formula; symmetry; case; functional; atomic volume [Å³ per atom]
ordered LiTa₀.₅Nb₀.₅O₃; R3; biaxial ε_∥ = +3%, (0001) plane; PBE; 11.3